Calculations on the reaction Mo(CH2CHCH2)Cp(CO)2* + O* → Mo(cyclo[CCHCHCHCH])(CH2CHCH2)(CO)2* + OH* on Mo(111) with r2SCAN+rVV10//rev-vdW-DF2 (remark: the same calculation in rev-vdW-DF2 missed its lab check; a lower minimum lies just before the saddle) yield an ETS − EIS, with the reactants adsorbed separately as the initial state of 0.50 eV. With RPBE//rev-vdW-DF2, we obtain for oxygen-assisted activation HI* + O* → OH* + I* on Ru(0001) precovered with 11.8 O per nm² (lateral cell area: 1.02 nm²) an ETS − EIS, with the reactants adsorbed separately as the initial state of 0.33 eV, a reverse reaction barrier with respect to separately adsorbed products of 1.49 eV and an ETS(covered) − ETS(clean), both relative to the gas phase of 1.81 eV.